| Compound | Space group | System | Functional | Theoretical E_gap [eV] |
|---|---|---|---|---|
| Co₆Cu | C2/m, #12 | - | PBEsol | 0.00 |
| ordered RuSi₀.₇₅Ge₀.₂₅ | R3, #146 | +2.4% strain applied along the [11̄00] axis | HSE06 | 0.60 |